DFT results

At the r2SCAN level, CoPd₂Cu (space group P-6m2) shows a formation energy per atom of 0.03 eV atom⁻¹. At the r²SCAN+rVV10 level, CsTlFe₂O₄ (space group P1) shows a formation energy per atom of -1.55 eV atom⁻¹. At the r²SCAN+rVV10 level, BiZn₂RhO₅ (space group Cm) shows a formation energy per atom of -1.33 eV atom⁻¹. According to r2SCAN, Al₃Si (space group Pmma) has a formation energy per atom of 0.03 eV atom⁻¹. At the r²SCAN+rVV10 level, W₂Au₃P₅ (space group Pmn2₁) shows a formation energy per atom of -0.23 eV atom⁻¹. Measurements on AgInSe2 (I-42d) find a formation enthalpy of -241.8 kJ/mol. According to r²SCAN+rVV10, AgInSe₂ (space group R-3m) has a formation energy per atom of -0.48 eV atom⁻¹. At the r2SCAN level, V₅Mn₂Zn₃ (space group P4/mmm) shows a formation energy per atom of -0.07 eV atom⁻¹. At the r2SCAN level, RbSrNbO₄ (space group P2₁2₁2₁) shows a formation energy per atom of -2.88 eV atom⁻¹.